Simulation summary

r2SCAN gives Al8 Ir1 Ni2 Pt1 Rh4 (Imm2, no. 44) (ε_[001] = -1.5%, uniaxial) a calculated band gap of 0.00 eV.
r2SCAN gives As2 Mg2 Zn1 (Ibam, no. 72) (ε_[001] = +3%, uniaxial) a longest distance from As to its first shell of neighbours of 2.924 Å and a mean transverse strain of -1.039 %.
PET-MAD-S 1.6 (machine-learned potential) gives C1 Ge4 Si7 (P3m1, no. 156) a bulk modulus of 90 GPa.
HSE06+D3(BJ) gives Hf1 S1 Se1 (C2/m, no. 12) (6 GPa) a calculated band gap of 0.74 eV.
PBEsol gives ErFeC2 (Amm2) a formation energy of -0.31 eV/atom.
r2SCAN predicts that Na2TiN2 (P-3m1) has a density of states within about 0.2 eV of the Fermi level of 0.245 states/eV per atom.
PBEsol gives Co2 Fe1 Zn3 (Cmmm, no. 65) a density of 8.682 g/cm³, a mean distance to the nearest neighbour of 2.513 Å, a lattice constant a of 3.591 Å, a lattice constant b of 10.70 Å, a lattice constant c of 3.682 Å and a mean distance from the Fe site to its 12 nearest neighbours of 2.555 Å.
WC predicts that BiTe (Fm-3m) (-1.5% biaxial strain in the (001) plane) has a density of states within about 0.2 eV of the Fermi level of 0.736 states/eV per atom, a mean Fermi velocity of 12.27 10⁵ m/s, an energy relative to the unstrained cell of 7.526 meV/atom and a mean in-plane stress, positive in tension of -2.313 GPa.
LDA predicts that Cr2 Ga2 Se5 (P-3m1, no. 164) has a lowest optical phonon at the zone centre (negative if imaginary) of 29.79 cm⁻¹.
B1WC gives Cd2 Ga1 Li1 S1 Se3 (Cc, no. 9) a calculated band gap of 1.45 eV.
r2SCAN predicts that Ga1 Y1 (Cmcm, no. 63) (under uniaxial strain of +2% in the [100] direction, other dimensions fixed) has a mean distance to the nearest neighbour of 2.844 Å, a shortest distance from Ga to its first shell of neighbours of 2.608 Å and a longest distance from Ga to its first shell of neighbours of 2.608 Å.
PET-OMAD-S+D3(BJ) (machine-learned potential) gives Cd2 Hg3 S2 Se2 Te1 (Pm, no. 6) (3 GPa) a volume of 25.2 Å³/atom.
HSE06+BSE gives C2 N2 Te1 (Cmce, no. 64) (1.5 GPa) a binding energy of the lowest direct exciton of 1.194 eV and a refractive index at 589 nm with excitons of 2.079.
PBEsol predicts that Cu1 In1 Mg2 Se4 (I-4, no. 82) (6 GPa) has a volume of 23.0 Å³/atom.
r2SCAN gives Cd1 Cu2 O4 (I4_1/a, no. 88) a volume of 10.7 Å³/atom.
PBEsol gives Ca4 Pb2 Zn1 (R-3m, no. 166) (lattice fixed to that of Ca4HgPb2) a shear modulus (Hill average) of 22.66 GPa, a Young's modulus (Hill average) of 54.54 GPa, an elastic constant C11 of 61.95 GPa, an elastic constant C12 of 15.97 GPa, an elastic constant C13 of 14.81 GPa and an elastic constant C33 of 60.96 GPa.